First-principles data

the aqueous cleavage of the Ge-F bond of Ge(OH)3-F by F⁻ (3 further explicit waters, etchant at 1 mol/L, associative path) was studied in ωB97M-V/C-PCM//B3LYP-D4 (remark: this method missed its lab check), where its Gibbs energy of activation at 25 °C taken as the largest increase from the reactants or any preceding minimum equals 33.9 kJ/mol and its lg(k/s⁻¹) per bond from Eyring theory at 25 °C and c(etchant) = 1 mol/L equals 6.9.
Within PBE0-D3(BJ)/SMD//B3LYP-D4, the aqueous-phase H3O⁺-promoted hydrolysis of the Si–O linkage in Si(OH)3-OH (1 M etchant, 6 more waters treated explicitly, associative channel, distinct from the lowest-lying path found) (remark: this method missed its lab check; probably too high, as the hydronium must stay beside the bond) is found to have a Gibbs energy of activation at 25 °C taken as the largest increase from the reactants or any preceding minimum of 66.7 kJ/mol.